DFT results

Within DFT-PBE, Tl₅Se₂I (I4/mcm) is found to have a density-of-states mass of the holes of 0.595 mₑ and a holes' distance to the next band at their edge of 0.11 eV.